Calculated properties

When n-type conduction in anticotunnite Na2S is calculated with HSE06 with spin–orbit coupling, the maximum PF/τ at 300 K is 2.1 ×10¹⁰ W/(m K² s), the maximum PF/τ at 600 K is 5.9 ×10¹⁰ W/(m K² s) and the maximum PF/τ at 900 K is 11 ×10¹⁰ W/(m K² s).

When n-type conduction in CNdRh3 (space group Pm-3m, cubic) is calculated with HSE06, the Seebeck coefficient S at T = 300 K and doping concentration 1e+18 cm⁻³ is -5 μV/K, the Seebeck coefficient S at T = 300 K and doping concentration 1e+19 cm⁻³ is -5 μV/K, the Seebeck coefficient S at T = 300 K and doping concentration 1e+20 cm⁻³ is -5 μV/K and the Seebeck coefficient S at T = 300 K and doping concentration 1e+21 cm⁻³ is -5 μV/K.

We ran r²SCAN+rVV10 on Ba5SnTe6 (space group C2/m, monoclinic) and found that its 1D u_rms(Ba) at 298 K is 0.118 Å, its 1D u_rms(Sn) at 298 K is 0.174 Å and its 1D u_rms(Te) at 298 K is 0.123 Å.

When MnO6Sn2Zn (space group R3, rhombohedral) (T/K = 600) is calculated with r²SCAN+U, the cubic-to-harmonic force ratio in percent at classical thermal displacements is 21, the 4ph percentage of the scattering rate of heat-carrying modes is 18 and the Wigner coherence term as a percentage of total κL is 17.

When β-SnS (space group Cmcm) is calculated with HSE06 with spin–orbit coupling, the undoped thermopower at 300 K with ∇T along c is 911 μV/K, the undoped thermopower at 600 K with ∇T along c is 541 μV/K and the undoped thermopower at 900 K with ∇T along c is 409 μV/K.

We ran r²SCAN+U on CrErO4 (space group I4_122, tetragonal) (remark: without LO-TO splitting) and found that its highest phonon wavenumber at q = 0 (without LO–TO splitting) is 905 cm-1.

When SSb2Se2 (space group R3m, rhombohedral) is calculated with r²SCAN+rVV10 and r²SCAN, the maximum TSM electromechanical coupling k² is 3.1 %, the maximum effective transverse piezoelectric coefficient e31,f is 2.50 C/m2 and the highest piezoelectric harvester figure of merit is 2.9 GPa.

We ran HSE06 with spin–orbit coupling on electrons in CsAsF6 (space group R-3) and found that its Seebeck coefficient S at T = 600 K and doping concentration 1e+18 cm⁻³ is -554 μV/K, its Seebeck coefficient S at T = 600 K and doping concentration 1e+19 cm⁻³ is -357 μV/K, its Seebeck coefficient S at T = 600 K and doping concentration 1e+20 cm⁻³ is -172 μV/K and its Seebeck coefficient S at T = 600 K and doping concentration 1e+21 cm⁻³ is -48 μV/K.

When CoO14S2Tb2Te2 (space group P-1, triclinic) is calculated with r²SCAN+U and HSE06, the wavenumber of the most intense infrared band is 1162 cm-1, the absolute infrared intensity of the most intense band is 2283 km/mol, the total integrated IR intensity is 14199 km/mol and the ωLO,max is 1228 cm-1.

When CoSnF4 (space group P-1) is calculated with r²SCAN+U (remark: without LO-TO splitting), the highest phonon wavenumber at q = 0 (without LO–TO splitting) is 482 cm-1.

When n-type conduction in BMgNaO3 (space group C2/c, monoclinic) is calculated with r²SCAN with spin–orbit coupling, the maximum PF/τ at 300 K is 2.9 ×10¹⁰ W/(m K² s), the maximum PF/τ at 600 K is 8.2 ×10¹⁰ W/(m K² s) and the maximum PF/τ at 900 K is 15 ×10¹⁰ W/(m K² s).

When NZr4 (space group Cmce, orthorhombic) is calculated with r2SCAN, the Zr-projected mean phonon frequency is 163 cm-1 and the N-projected mean phonon frequency is 480 cm-1.

When n-type conduction in F7Rb3Ti (space group P4/mbm, tetragonal) is calculated with r²SCAN with spin–orbit coupling (remark: The electrons are so heavy that they may hop rather than move in bands, which the calculation assumes), the Seebeck coefficient S at T = 300 K and doping concentration 1e+18 cm⁻³ is -856 μV/K, the Seebeck coefficient S at T = 300 K and doping concentration 1e+19 cm⁻³ is -658 μV/K, the Seebeck coefficient S at T = 300 K and doping concentration 1e+20 cm⁻³ is -459 μV/K and the Seebeck coefficient S at T = 300 K and doping concentration 1e+21 cm⁻³ is -260 μV/K.

We ran r²SCAN with spin–orbit coupling on Hf2TiS6 (space group C2/m) (remark: The undoped crystal's own electrons and holes change the coefficient by 10 μV/K or more up to 10¹⁸ per cm³ at 600 K and up to 10¹⁹ at 900 K, and the second set's often at heavier doping and lower temperature too. Those values hang on the gap, and on giving electrons and holes the same relaxation time. r2SCAN usually makes a gap too narrow. HSE06 gives these bands a gap of 1.28 eV) and found that its intrinsic thermopower along the most conductive direction at 600 K is -432 μV/K, its intrinsic thermopower along the most conductive direction at 900 K is -228 μV/K, its intrinsic thermopower along the second most conductive direction at 600 K is 627 μV/K, its intrinsic thermopower along the second most conductive direction at 900 K is 461 μV/K, its S (undoped, third-best conducting axis, 600 K) is 362 μV/K and its S (undoped, third-best conducting axis, 900 K) is 265 μV/K.

We ran r²SCAN+rVV10 and r²SCAN on CdCsTbTe3 (space group Cmcm, orthorhombic) and found that its wavenumber of the most intense infrared band is 107 cm-1, its absolute infrared intensity of the most intense band is 265 km/mol, its total integrated IR intensity is 747 km/mol and its ωLO,max is 173 cm-1.

We ran HSE06 with spin–orbit coupling on p-type transport in CsNaS (space group P4/nmm, tetragonal) and found that its Seebeck coefficient S at T = 300 K and doping concentration 1e+18 cm⁻³ is 567 μV/K, its Seebeck coefficient S at T = 300 K and doping concentration 1e+19 cm⁻³ is 371 μV/K, its Seebeck coefficient S at T = 300 K and doping concentration 1e+20 cm⁻³ is 198 μV/K and its Seebeck coefficient S at T = 300 K and doping concentration 1e+21 cm⁻³ is 99 μV/K.